Calculated properties

The O_{As}–Hᵢ complex in cubic gallium arsenide (charge 0, C3v symmetry, local vibrational mode: the highest of 4, mainly a stretch of Ga-H) was studied in RPBE at r2SCAN's lattice (remark: the cell may be too small), where its harmonic wavenumber (64-site cell, one k-point) equals 1992 cm-1.
The band of the torsion of OH bonded to Si (one mode per cell) at the reacting site after the step O-H* + HfCl4 → O-HfCl3* + HCl on a-SiO₂ (4.1 OH/nm²) (supercell cross-section 1.5 nm²) was studied in rev-vdW-DF2 (remark: such values missed their lab check in r2SCAN+rVV10; one small patch, and a learned potential made the glass; the product may have lower forms; less sure, as it couples to atoms that were held), where its harmonic wavenumber equals 420 cm-1.
Within DFT-r2SCAN, the P_{Si}–Si_{Hf} complex in zircon-type hafnium silicate (charge -1, atom: Si with 3 O at 1.85 to 2.03 Å, part of the defect) is found to have a Bader charge of Si (ground state) of 1.75 e and a change in the Bader charge of Si (from the perfect crystal) of -1.44 e.
Within PBEsol + non-self-consistent spin-orbit coupling on rescaled r2SCAN geometries, a free-standing (0001) nanofilm (thickness 3.02 nm) of molybdenum phosphide (MoP) [#187] (19-atomic-layer slab, Mo termination on both surfaces, ordered N overlayer adsorbed on the upper one at a coverage of 5.5 atoms/nm², 300 K, current ∥ [112̄0]) (remark: not checked against measurements) is found to have a ballistic conductance per width (Fermi level shifted by -0.2 eV) of 19.3 G₀/nm, a ballistic conductance per width (Fermi level shifted by -0.1 eV) of 19.8 G₀/nm, a ballistic conductance per width (Fermi level shifted by +0.1 eV) of 19.0 G₀/nm and a ballistic conductance per width (Fermi level shifted by +0.2 eV) of 18.3 G₀/nm.
Within ωB97M-V/SMD//B3LYP-D4, the aqueous cleavage of the Si-B bond of SiF3-BH3⁻ (a cluster model of boron-doped silicon) by F⁻ (3 further explicit waters, etchant at 1 mol/L, associative path) (remark: this method missed its lab check; continuum solvation is poor at so high a charge) is found to have a Gibbs energy of the product complex relative to the separated reactants (25 °C) of -68.5 kJ/mol.
Within DD-RSH-CAM, Zr_{Zn} in ordered Mg₀.₁₂₅Zn₀.₈₇₅Se [#216] (alloy with ordered site occupancy, 4b crystallographic site with 4 adjacent selenium atoms, 2.47 Å away on average) is found to have a distance from the Zr atom to its nearest neighbour, Se (charge +2) of 2.54 Å, a displacement of the Zr atom from the lattice site (charge +2) of 0.04 Å, a distance from the Zr atom to its nearest neighbour, Se (charge +1) of 2.60 Å, a displacement of the Zr atom from the lattice site (charge +1) of 0.03 Å, a distance from the Zr atom to its nearest neighbour, Se (charge 0) of 2.65 Å and a displacement of the Zr atom from the lattice site (charge 0) of 0.00 Å.
The reaction O-H* + SiH3Cl → O-SiH3* + HCl (first ligand exchange) on hydroxylated m-HfO₂(1̄11) (2.3 terminal OH nm⁻², 2.3 bridging OH nm⁻²) (slab area 1.31 nm² per cell) was studied in r2SCAN+rVV10 (remark: other bonds change too), where its highest occupied level of the slab (after the step, with any gaseous product gone, relative to vacuum) equals -6.84 eV, its lowest unoccupied level of the slab (after the step, with any gaseous product gone, relative to vacuum) equals -2.14 eV and its change in the cell's outward dipole (after the step, with any gaseous product gone, from the surface before the step) equals 0.10 e Å.
Within PBEsol on r2SCAN+rVV10 geometries, a shorted capacitor of wurtzite Al0.86B0.14N (0001) between N-ended NbN(111) electrodes (8 cation planes thick, ordered alloy with zigzag chains of the rarer cation, rock-salt NbN strained to fit the film, single domain) (remark: the same calculation in HSE06 missed its lab check; an electrode reconstructed; an interface reacted) is found to have an electron barrier (interface that the polarization points away from) of 3.03 eV, an electron barrier (interface that the polarization points toward) of 2.10 eV, a hole barrier (interface that the polarization points away from) of 0.95 eV and a hole barrier (interface that the polarization points toward) of 1.89 eV.